Calculated properties

1. NaMn4O8 [P4_1], element: Na: r2SCAN+U mean Na–host binding energy 3.13 eV, mean deinsertion voltage from the starting composition to the Na-free host 3.13 V, relative volume increase over the lattice with all sodium extracted 3.9 %, energy above the convex hull of competing phases for the host emptied of all sodium 8 meV/atom, maximum strain on full Na extraction 1.5 %